When Rb6BiAsS8 (P-43m) is calculated with hybrid DFT (HSE06), the calculated electronic band gap is 2.3 eV.
When Ir-site As in CsCl-type IrAl (substituted fraction x = 1/16) is calculated with hybrid DFT (HSE06), the N(E) within ~0.4 eV of EF is 0.186 states/eV per atom.
When Ag2Au6Sn (Imm2) is calculated with SCAN, the calculated electronic band gap is 0.0 eV.
We ran r²SCAN+D3(BJ)-ATM on Ba-site Rb in Ba2Ti6O13 (C2/m) (substituted fraction x = 1/4) and found that its N(E) within ~0.4 eV of EF is 0.314 states/eV per atom.